Calculated properties

1. Ag2In2SeS3 in C2: PET-OMat-S (machine-learned potential) average volume per atom 26.1 A^3/atom
2. Al6PAs5 in C222, +1.5% biaxial strain in (001), no Poisson relaxation: r²SCAN average nearest-neighbour interatomic distance 2.451 Å, shortest Al–X distance (X in the first shell) 2.415 Å, longest center-to-vertex distance in the Al coordination polyhedron 2.482 Å